gas-phase reaction between ScCl<sub>3</sub> and CH<sub>3</sub> yielding ScCl<sub>2</sub> and CH<sub>3</sub>Cl by abstraction
functional: ωB97M-V//ωB97X-D3(BJ)
Eckart tunnelling factor κ at 100 °C for the highest TS: 1
Eckart tunnelling factor κ at 200 °C for the highest TS: 1
Eckart tunnelling factor κ at 300 °C for the highest TS: 1
Eckart tunnelling factor κ at 400 °C for the highest TS: 1

gas-phase silylation reaction Ti(CH<sub>3</sub>)Cl<sub>3</sub> + Si<sub>2</sub>H<sub>6</sub> → Ti(SiH<sub>3</sub>)Cl<sub>3</sub> + SiH<sub>3</sub>CH<sub>3</sub>
functional: ωB97M-V//ωB97X-D3(BJ)
Eckart tunnelling factor κ at 100 °C for the highest TS: 1.1
Eckart tunnelling factor κ at 200 °C for the highest TS: 1.1
Eckart tunnelling factor κ at 300 °C for the highest TS: 1
Eckart tunnelling factor κ at 400 °C for the highest TS: 1

the gas-phase silylation RhCl(CO)2 + Si2H6 → Rh(SiH3)(CO)2 + SiH3Cl
functional: ωB97M-V//ωB97X-D3(BJ)
Eckart tunnelling factor κ at 100 °C for the highest TS: 1
Eckart tunnelling factor κ at 200 °C for the highest TS: 1
Eckart tunnelling factor κ at 300 °C for the highest TS: 1
Eckart tunnelling factor κ at 400 °C for the highest TS: 1

gas-phase reaction CH3C(O)OH + SiCl(OSiH3)3 → HCl + Si(OSiH3)3(OC(O)(CH3)), second reactant: a molecular model of a chloride; surface modeled: silica
functional: ωB97M-V//ωB97X-D3(BJ)
Eckart tunnelling factor κ at 100 °C for the highest TS: 1
Eckart tunnelling factor κ at 200 °C for the highest TS: 1
Eckart tunnelling factor κ at 300 °C for the highest TS: 1
Eckart tunnelling factor κ at 400 °C for the highest TS: 1

protonolysis reaction SiH(CH<sub>3</sub>)<sub>3</sub>(g) + N<sub>2</sub>H<sub>4</sub>(g) → SiH(CH<sub>3</sub>)<sub>2</sub>(NHNH<sub>2</sub>)(g) + CH<sub>4</sub>(g)
functional: ωB97M-V//ωB97X-D3(BJ)
Eckart tunnelling factor κ at 100 °C for the highest TS: 2.9
Eckart tunnelling factor κ at 200 °C for the highest TS: 1.8
Eckart tunnelling factor κ at 300 °C for the highest TS: 1.5
Eckart tunnelling factor κ at 400 °C for the highest TS: 1.3

protonolysis reaction RhCl(CO)<sub>2</sub> + CH<sub>3</sub>CH(CH<sub>3</sub>)OH → Rh(CH<sub>3</sub>CH(CH<sub>3</sub>)O)(CO)<sub>2</sub> + HCl in the gas phase
functional: ωB97M-V//ωB97X-D3(BJ)
Eckart tunnelling factor κ at 100 °C for the highest TS: 1
Eckart tunnelling factor κ at 200 °C for the highest TS: 1
Eckart tunnelling factor κ at 300 °C for the highest TS: 1
Eckart tunnelling factor κ at 400 °C for the highest TS: 1

gas-phase reaction Hf(CH3)2Cp2 + SiH(OSiH3)3 → Hf(Si(OSiH3)3)(CH3)2Cp + CpH, second reactant: a molecular model of a hydride; surface modeled: silica
functional: ωB97M-V//ωB97X-D3(BJ)
Eckart tunnelling factor κ at 100 °C for the highest TS: 1
Eckart tunnelling factor κ at 200 °C for the highest TS: 1
Eckart tunnelling factor κ at 300 °C for the highest TS: 1
Eckart tunnelling factor κ at 400 °C for the highest TS: 1

gas-phase oxidative addition RhCp(CO) + H2O → RhHCp(OH)(CO)
functional: ωB97M-V//ωB97X-D3(BJ)
Eckart tunnelling factor κ at 100 °C for the highest TS: 2.4
Eckart tunnelling factor κ at 200 °C for the highest TS: 1.7
Eckart tunnelling factor κ at 300 °C for the highest TS: 1.4
Eckart tunnelling factor κ at 400 °C for the highest TS: 1.3

the gas-phase oxidative addition Ir(acac)(cod) + HCl → IrH(acac)(cod)Cl, acac: acetylacetonate, cod: 1,5-cyclooctadiene
functional: ωB97M-V//ωB97X-D3(BJ)
Eckart tunnelling factor κ at 100 °C for the highest TS: 1.2
Eckart tunnelling factor κ at 200 °C for the highest TS: 1.1
Eckart tunnelling factor κ at 300 °C for the highest TS: 1.1
Eckart tunnelling factor κ at 400 °C for the highest TS: 1.1

gas-phase reaction Si(CH3)3(NHSi(CH3)3) + Si(CH3)(OSiH3)3 → Si(CH3)4 + Si(CH3)3(NHSi(OSiH3)3), second reactant: a molecular model of a methyl; surface modeled: a low-k organosilicate
functional: ωB97M-V//ωB97X-D3(BJ)
Eckart tunnelling factor κ at 100 °C for the highest TS: 1.1
Eckart tunnelling factor κ at 200 °C for the highest TS: 1
Eckart tunnelling factor κ at 300 °C for the highest TS: 1
Eckart tunnelling factor κ at 400 °C for the highest TS: 1

gas-phase ligand exchange WH2Cp2 + Al(CH3)3 → WH2(CH3)Cp + Al(CH3)2Cp
functional: ωB97M-V//ωB97X-D3(BJ)
Eckart tunnelling factor κ at 100 °C for the highest TS: 1
Eckart tunnelling factor κ at 200 °C for the highest TS: 1
Eckart tunnelling factor κ at 300 °C for the highest TS: 1
Eckart tunnelling factor κ at 400 °C for the highest TS: 1

the gas-phase oxidative addition Pt(CH3)2(CO) + H2 → PtH2(CH3)2(CO)
functional: ωB97M-V//ωB97X-D3(BJ)
Eckart tunneling correction factor at 100 °C for the highest transition state on the triplet path: 1.4
Eckart tunneling correction factor at 200 °C for the highest transition state on the triplet path: 1.3
Eckart tunneling correction factor at 300 °C for the highest transition state on the triplet path: 1.2
Eckart tunneling correction factor at 400 °C for the highest transition state on the triplet path: 1.1

the gas-phase ligand exchange WF6 + SiCl4 → WClF5 + SiCl3F
functional: ωB97M-V//ωB97X-D3(BJ)
Eckart tunnelling factor κ at 100 °C for the highest TS: 1
Eckart tunnelling factor κ at 200 °C for the highest TS: 1
Eckart tunnelling factor κ at 300 °C for the highest TS: 1
Eckart tunnelling factor κ at 400 °C for the highest TS: 1

gas-phase oxidative addition of H<sub>2</sub> to Ni(CO)<sub>3</sub> to form NiH<sub>2</sub>(CO)<sub>3</sub>
functional: ωB97M-V//ωB97X-D3(BJ)
Eckart tunnelling factor κ at 100 °C for the highest TS: 1.3
Eckart tunnelling factor κ at 200 °C for the highest TS: 1.2
Eckart tunnelling factor κ at 300 °C for the highest TS: 1.1
Eckart tunnelling factor κ at 400 °C for the highest TS: 1.1

gas-phase reaction WCl5 + Si(OH)(OSiH3)3 → W(OSi(OSiH3)3)Cl4 + HCl, second reactant: a molecular model of a lone silanol; surface modeled: silica
functional: ωB97M-V//ωB97X-D3(BJ)
Eckart tunnelling factor κ at 100 °C for the highest TS: 1
Eckart tunnelling factor κ at 200 °C for the highest TS: 1
Eckart tunnelling factor κ at 300 °C for the highest TS: 1
Eckart tunnelling factor κ at 400 °C for the highest TS: 1

the gas-phase reaction HCl + Si(OH)(OSiH3)3 → H2O + SiCl(OSiH3)3, second reactant: a molecular model of a lone silanol; surface modeled: silica
functional: ωB97M-V//ωB97X-D3(BJ)
Eckart tunnelling factor κ at 100 °C for the highest TS: 1
Eckart tunnelling factor κ at 200 °C for the highest TS: 1
Eckart tunnelling factor κ at 300 °C for the highest TS: 1
Eckart tunnelling factor κ at 400 °C for the highest TS: 1